Nb2MoPd2 in I4/mmm by r2SCAN meta-GGA → ρ 10.12 g/cm^3, E_coh 5.64 eV per atom, density of states at the Fermi energy 0.43 per eV per atom
I-copper tungsten sulfide by r2SCAN+rVV10 (remark: without LO-TO splitting) → highest optical phonon frequency at Γ 462 cm^-1
cubic Ti3MoC4 in #221 by r2SCAN meta-GGA → net spin moment 0.00 μ_B/atom
cubic perovskite cesium strontium chloride by r2SCAN+rVV10 → average volume per atom 35.6 Å3/atom